First-principles data

[r2SCAN] Al6Ba5 [P-6m2], neutral Al_Ba defect (14-fold site), 33 atoms per supercell: density of states within about 0.4 eV of the Fermi energy = 0.652 states/eV per atom
[PBEsol] hexagonal close-packed Al: density of states within about 0.4 eV of the Fermi energy = 0.444 states/eV per atom